{"formula": "conversion of aqueous [Au(C₂H₅NO₂)(OH)(H₂O)₂]²⁺ to [Au(C₂H₄NO₂)₂]⁺ with uptake of one C₂H₄NO₂⁻ and loss of 3 H₂O", "case": "ligand, in any protonation state: glycinate", "xc": "LC-ωPBE-D3(BJ)/SMD//B3LYP-D4 with no outer waters", "remark": "the same calculation in ωB97M-V/SMD missed its lab check; the method's mean absolute error on like measurements is 10.4 log units", "log10 K_assoc at T = 25 °C": 37.9}
{"formula": "ordered In₀.₅Al₀.₅P", "sg": "P4̄m2, no. 115", "case": "Ir_In center", "xc": "G0W0@r2SCAN + r2SCAN relaxation energies", "remark": "spin-orbit coupling matters here, and is left out; less sure for a partly filled d or f shell; a charge may not be stable; not converged with the cell's size; not checked against measurements", "charge-state transition level (+2/+1) referenced to the VBM [eV]": 0.29}
{"formula": "HfO2", "sg": "Pca21", "case": "Ti on Hf's site next to Zr on Hf's site, charge +1, spin 1/2, about C1 symmetry, nucleus: Hf with 7 O at 2.03 to 2.26 Å, 2.26 Å from the atom with the most spin", "xc": "hybrid DFT (HSE06)", "remark": "hardly checked against measurements for such a metal; a lower, rearranged state exists; the electron may be partly the host's own; the isotropic part lacks core polarization", "smallest-magnitude principal value of the ¹⁷⁷Hf hyperfine tensor [MHz]": -8.89, "¹⁷⁷Hf A-tensor eigenvalue of intermediate magnitude [MHz]": -9.54, "largest-magnitude principal value of the ¹⁷⁷Hf hyperfine tensor [MHz]": -9.96}
{"formula": "chd adsorbed on Mo(110) precovered with 2.3 (Cp) per nm²", "case": "1.75 nm² cell, chd: 1,3-cyclohexadiene", "xc": "rev-vdW-DF2", "adsorbate net charge from Bader charge analysis [e]": -1.04, "change in surface work function after adsorption [eV]": 0.04, "largest harmonic frequency of the adsorbed species [cm^-1]": 3059}
{"formula": "superlattice of alternating (110) layers of perovskite BaTiO₃ and BaSnO₃", "case": "3 and 1 cation planes in turn, stress-free, space group Pmm2, pseudocubic axes a ≤ b", "xc": "r2SCAN+rVV10", "remark": "not checked against measurements", "mean Ti polar displacement along the a axis [angstrom]": 0.000, "average b-axis polar displacement of titanium atoms [angstrom]": 0.000, "average c-axis polar displacement of titanium atoms [angstrom]": 0.173}
{"formula": "amorphous In-Ga-Zn oxide (In:Ga:Zn = 2:3:1)", "case": "Ga atom (bonded to 4 O; 3.53 Å from the defect) at an O vacancy (charge 0; the missing O was bonded to 3 In and 1 Ga; nearest metals In at 1.7 Å, In at 2.3 Å, Ga at 2.5 Å, Ga at 2.8 Å and In at 2.8 Å)", "xc": "LAK on r2SCAN geometries", "remark": "such values missed their lab check; a learned potential made the glass", "⁷¹Ga quadrupolar coupling constant C_Q [MHz]": 16.3}
{"formula": "one Co adatom on the Ag(111) surface biaxially compressed by 3%", "xc": "DFT (PBEsol)", "remark": "the same calculation in r2SCAN+rVV10 missed its lab check on metal adatoms", "Ead, free-atom reference (negative for exothermic adsorption) [eV]": -2.654}
{"formula": "amorphous Si₄₀O₇₀ (SiOₓ, x = 1.75)", "case": "reaction Si-O + H2 → Si-H + H-O of one molecule with one Si-O bond, attack on Si bonded to 4 O, cleaving one typical 1.61 Å bond to O that bridges 2 Si at 123°", "xc": "r2SCAN+rVV10", "remark": "this method missed its lab check on reaction energies; the glass is a bond-switching model", "ΔE_rxn (vs. free molecule + empty glass, negative = favourable) [eV]": 1.96}